The reaction N-H* + HfCpCl3 → N-Hf(C5H5)Cl2* + HCl (HfCpCl3 = trichloro(cyclopentadienyl)hafnium) at a full inhibitor layer of acetylacetone (enol) (bound by Hacac + NH2* → C5H7O2* + NH3; 3.4 per nm²), less one molecule per cell, on amorphous Si3N4, surface groups: 4.3 NH2/nm² + 4.3 NH/nm² (1.16 nm² cell) was studied in optB88-vdW//r²SCAN+rVV10 (remark: not checked against measurements; its edge-sharing tetrahedra may be unusually reactive; one patch of a glass that a learned potential made; the separated products may be too high; the slab has a lower form), where its reaction energy (from the separated reactants to the separated products) equals 1.20 eV.

The reaction Hf(MeCp)2Me(OMe) → Hf(MeCp)2(OMe)* + Me* (Hf(MeCp)2Me(OMe) = methoxo(methyl)bis(methylcyclopentadienyl)hafnium) on bare cubic TaN(100), distorted (1.54 nm² cell) was studied in rev-vdW-DF2//r²SCAN+rVV10 (remark: not checked against measurements; a structure isn't fully relaxed; its electronic state is in doubt; the ideal slab's distortion is peculiar to this cell), where its reaction energy (from the separated reactants to the adsorbed products) equals -2.12 eV.

Within RPBE//rev-vdW-DF2, SiF3CH3(ads) → SiF2CH3(ads) + F(ads) on Si-terminated tetragonal WSi2(112) (remark: not checked against measurements) is found to have a reaction energy (each species adsorbed separately) of -0.83 eV.

Within RPBE//r²SCAN+rVV10, the reaction H* + H* → H2(g) (recombinative desorption) at an atom of a step's edge and the lower terrace's nearest (Si-H and C-H) on H-covered 4H-SiC(000-1) with bilayer steps (2.62 nm² cell) (remark: not checked against measurements; a state with two lone dangling bonds may have a lower, spin-polarized form) is found to have a reaction energy (to the separated products) of 3.24 eV.

Within RPBE//rev-vdW-DF2, the reaction CHCHCHCHCHCHCCH* + O* → CHCHCHCHCHCHCC* + OH* on Cu(111) (remark: not checked against measurements) is found to have a reaction energy (each species adsorbed separately) of -0.19 eV.

the reaction AlHCl2* → AlHCl* + Cl* on Ru(0001) was studied in optB88-vdW//rev-vdW-DF2 (remark: this method puts whole depositions too far uphill), where its reaction energy (each species adsorbed separately) equals -0.27 eV.

Within RPBE//r²SCAN+rVV10, the reaction O-Hf(C5H5)(NMe2)2* + O → O-Hf(C5H5)(NMe2)(NMeCH2)* + OH (hydrogen abstraction by a radical; following O-H* + HfCp(NMe2)3 → O-Hf(C5H5)(NMe2)2* + HNMe2; the grafted Hf is bonded to one O of the surface) on α-cristobalite SiO2(101) with 4.9 single Si-OH groups per nm² (1.63 nm² cell) (remark: not checked against measurements) is found to have a reaction energy (from the separated reactants to the separated products) of -0.72 eV and a reaction energy (from the separated reactants to the separated products, at the best site found) of -0.78 eV.

The reaction Si-O + NH3 → Si-NH2 + H-O of one molecule with one Si-O bond in F-doped silicon oxide (SiOF) with 7 at.% F (amorphous Si36F8O68 model) (at one 1.62 Å bond picked as typical, with the attacked Si bonded to 4 O, and the leaving O to 2 Si at an angle of 150° to the bond) was studied in r²SCAN on r²SCAN+rVV10 geometries (remark: the same calculation in r2SCAN+rVV10 missed its lab check on reaction energies; the glass is a bond-switching model), where its reaction energy (from the free gas and the empty glass, negative if favourable) equals 0.96 eV.

The reaction [C5H4N]* + Mo(CO)6 → [C5H4N]Mo(CO)5* + CO at a full inhibitor layer of pyridine (bound by pyridine → C5H4N* + ½ H2; 4.7 per nm²), less one molecule per cell, on clean tungsten (110) surface (1.48 nm² cell) was studied in r²SCAN+rVV10 (remark: not checked against measurements; other bonds change too), where its reaction energy (from the separated reactants to the separated products) equals -1.41 eV.

Within r²SCAN+rVV10//rev-vdW-DF2, the reaction MoCl* → Mo* + Cl* on Mo/Si-terminated tetragonal MoSi2(110) (remark: this method puts whole depositions too far uphill) is found to have a reaction energy (each species adsorbed separately) of 0.81 eV.

Within RPBE//rev-vdW-DF2, the reaction SiH3N(CH3)2* → SiH2N(CH3)2* + H* on Si-terminated ZrSi2(021) (axes c < a < b) (remark: not checked against measurements) is found to have a reaction energy (each species adsorbed separately) of -1.13 eV.

the Ti(NH3)F3*-to-Ti(NH2)(HF)F2* step over the N/Ti-terminated TiN(100) facet was studied in rev-vdW-DF2 (remark: this method puts whole depositions too far uphill), where its reaction energy (each species adsorbed separately) equals 1.37 eV.